Calculated properties

| Crystal | Symmetry | System | Theory | Remark | Result |
|---|---|---|---|---|---|
| Al7BN8 | Cm | Er on Al's site, an ordered alloy, on the 4b site with 4 N neighbours at a mean 1.90 Å, with the pure elements as reservoirs | DFT-HSE06 | the guest's 4f shell is frozen; not checked against measurements | formation energy with the Fermi level at midgap 1.14 eV; q minimizing the formation energy E_f(q) at E_F = E_g/2 above the VBM 0.00 e; formation energy at the VBM for charge state +2 -1.03 eV; formation energy at the VBM for charge state 0 1.14 eV |
| Al3 Ga1 P4 | P4̄3m | W substituting for Al, an ordered alloy, with the pure elements as reservoirs | DFT-HSE06 | a hybrid suits this metal reservoir poorly; not checked against measurements | formation energy with the Fermi level at midgap 3.62 eV; q minimizing the formation energy E_f(q) at E_F = E_g/2 above the VBM 1 e; formation energy at the VBM for charge state +2 2.45 eV; formation energy at the VBM for charge state +1 2.47 eV; formation energy at the VBM for charge state 0 3.89 eV; formation energy at the VBM for charge state -1 6.03 eV |
| Dy2 O3 | Ia3̄ | Be substituting for Dy, on the 8a site with 6 O neighbours at a mean 2.28 Å, with the pure elements as reservoirs | DFT-HSE06 | the guest's 4f shell is frozen; not checked against measurements | formation energy with the Fermi level at midgap 5.16 eV; q minimizing the formation energy E_f(q) at E_F = E_g/2 above the VBM -1 e; formation energy at the VBM for charge state -1 7.89 eV |
| Al7 Ga1 N8 | Cm | Ar interstitial, an ordered alloy, with the pure elements as reservoirs | rev-vdW-DF2 with HSE06 band edges | a lower state may be missing; not checked against measurements | formation energy with the Fermi level at midgap 9.46 eV; q minimizing the formation energy E_f(q) at E_F = E_g/2 above the VBM 0.00 e |
| Mg1 O2 Zn1 | Pmc2₁ | Cd substituting for Mg, an ordered alloy, with the pure elements as reservoirs | r2SCAN with HSE06 band edges | not checked against measurements | formation energy with the Fermi level at midgap 3.58 eV; q minimizing the formation energy E_f(q) at E_F = E_g/2 above the VBM 0.00 e |
| BN | F-43m | vanadium (V, which isn't a vacancy) on B's site, with the pure elements as reservoirs | r2SCAN with HSE06 band edges | not converged with the cell's size; not checked against measurements | formation energy with the Fermi level at midgap 5.76 eV; q minimizing the formation energy E_f(q) at E_F = E_g/2 above the VBM 0.00 e |
| rhombohedral Bi₂Te₃ | R3̄m | W interstitial, with the pure elements as reservoirs | DFT-HSE06 | a lower state may be missing; a hybrid suits this metal reservoir poorly; not checked against measurements | formation energy with the Fermi level at midgap 2.44 eV; q minimizing the formation energy E_f(q) at E_F = E_g/2 above the VBM 3 e; formation energy at the VBM for charge state +3 1.14 eV; formation energy at the VBM for charge state 0 3.46 eV |
| HfZrO4 | P-1 | Cd on Zr's site, an ordered alloy, with the pure elements as reservoirs | r2SCAN with HSE06 band edges | not checked against measurements | formation energy with the Fermi level at midgap 8.17 eV; q minimizing the formation energy E_f(q) at E_F = E_g/2 above the VBM -2 e |
| 4H-SiC | P63mc | interstitial As, with the pure elements as reservoirs | r2SCAN with HSE06 band edges | a lower state may be missing; the guest may have taken a host atom's site; not checked against measurements | formation energy with the Fermi level at midgap 9.20 eV; q minimizing the formation energy E_f(q) at E_F = E_g/2 above the VBM 1 e |
| Al1 In1 P2 | P4̄m2 | H substituting for P, with the pure elements as reservoirs | rev-vdW-DF2 with HSE06 band edges | not checked against measurements | formation energy with the Fermi level at midgap 2.49 eV; q minimizing the formation energy E_f(q) at E_F = E_g/2 above the VBM 0.00 e |
| Ge4Se3S | P-1 | Ba on Ge's site, an ordered alloy, on the 2i site with 1 S + 2 Se neighbours at a mean 2.53 Å, with the pure elements as reservoirs | rev-vdW-DF2 with HSE06 band edges | not checked against measurements | formation energy with the Fermi level at midgap -3.30 eV; q minimizing the formation energy E_f(q) at E_F = E_g/2 above the VBM 0.00 e |
| Al1 Ga1 Sb2 | P4̄m2 | Bi substituting for Ga, an ordered alloy, with the pure elements as reservoirs | DFT-HSE06 | not checked against measurements | formation energy with the Fermi level at midgap 1.85 eV; q minimizing the formation energy E_f(q) at E_F = E_g/2 above the VBM 0.00 e; formation energy at the VBM for charge state +2 1.26 eV; formation energy at the VBM for charge state +1 1.36 eV; formation energy at the VBM for charge state 0 1.85 eV |
| zinc blende CdTe | F4̄3m | Cu interstitial, with the pure elements as reservoirs | DFT-HSE06 | a lower state may be missing; not checked against measurements | formation energy with the Fermi level at midgap 0.68 eV; q minimizing the formation energy E_f(q) at E_F = E_g/2 above the VBM 1 e; formation energy at the VBM for charge state +1 -0.11 eV |
| Al1 Ga3 P4 | P4̄3m | Mg interstitial, an ordered alloy, with the pure elements as reservoirs | r2SCAN with HSE06 band edges | a lower state may be missing; not checked against measurements | formation energy with the Fermi level at midgap 1.60 eV; q minimizing the formation energy E_f(q) at E_F = E_g/2 above the VBM 2 e |
| luzonite Ga₃AlAs₄ | - | Mg interstitial, an ordered alloy, with the pure elements as reservoirs | DFT-HSE06 | a lower state may be missing; not checked against measurements | formation energy with the Fermi level at midgap 1.31 eV; q minimizing the formation energy E_f(q) at E_F = E_g/2 above the VBM 2 e; formation energy at the VBM for charge state +2 -0.36 eV |
| cubic BAs | F4̄3m | Sr substituting for B, with the pure elements as reservoirs | DFT-HSE06 | not checked against measurements | formation energy with the Fermi level at midgap 6.06 eV; q minimizing the formation energy E_f(q) at E_F = E_g/2 above the VBM 0.00 e; formation energy at the VBM for charge state 0 6.06 eV; formation energy at the VBM for charge state -1 6.98 eV |